Compound, Space group, Theory, Width of the hyperbolic region [eV], avg. Im ε_inter for λ from 800 to 2500 nm
hexagonal MgNi3Si2, No. 191, r²SCAN, 0.00, 22
Au5In2Ga, P1, r²SCAN, 0.00, 64
monoclinic HgSn3SbAs, No. 11, r2SCAN+rVV10, 0.00, 81
Ca3MgZn4, P4/mmm, r²SCAN, 0.00, 23
Sb3O7, Imma, r²SCAN, 1.29, 0.19
Fe3Ni4, Immm, r²SCAN, 0.00, 20
tetragonal CeMg, No. 123, r²SCAN, 0.00, 36
monoclinic Sc6Pd5Ge, No. 10, r²SCAN, 0.00, 29
tetragonal Pt7CuGe2, No. 139, r²SCAN, 0.00, 54
Y3Ag4Al2, C2/m, r²SCAN, 0.00, 41
tetragonal Sr2Rh3ZnSn4, No. 115, r²SCAN, 0.00, 32
tetragonal Tb2Cu2In, No. 127, r²SCAN, 0.00, 33
orthorhombic Y3Ag5Al6, No. 71, r²SCAN, 0.00, 40
orthorhombic La6Ag5, No. 71, r²SCAN, 0.00, 27
tetragonal Pd5SbSe, No. 123, r²SCAN, 0.00, 30
hexagonal SmPd2Al3, No. 191, r²SCAN, 0.00, 19
orthorhombic Pd3CuGe2, No. 72, r²SCAN, 0.00, 32
β-MoGe2, -, r²SCAN, 0.00, 5.6
hexagonal CaNi2Al3, No. 191, r²SCAN, 0.00, 28
trigonal Zr8Sn2C3N3, No. 164, r²SCAN, 0.00, 38
monoclinic Ta4Nb3W2, No. 12, r²SCAN, 0.00, 21
monoclinic LaNiPtSn2, No. 11, r²SCAN, 0.00, 34
Zr4AuC2S, P-6m2, r²SCAN, 0.00, 35
tetragonal Sc2IrCu, No. 123, r²SCAN, 0.00, 24
trigonal Ba2RhAgIn6, No. 164, r²SCAN, 0.00, 35
Y2IrPd3In2, P3m1, r²SCAN, 0.00, 39
NbW2Mo3, Cmmm, r²SCAN, 0.00, 29
tetragonal Sr2La4As3N2, No. 139, r2SCAN+rVV10, 0.44, 1.0
monoclinic Pd2AuSn4, No. 12, r²SCAN, 0.00, 42
monoclinic Ca4Cu2Ga3, No. 12, r²SCAN, 0.00, 37
hexagonal Sc3Pt3Zn2, No. 193, r²SCAN, 0.00, 48
monoclinic Y3RuAl3, No. 12, r²SCAN, 0.00, 39